DFT results

We ran DFT-PBEsol on a (10-10) slab of hexagonal ScCu3Ga2 (space group P63/mmc) (slab thickness = 10.7 Å) and found that its work function is 4.63 eV.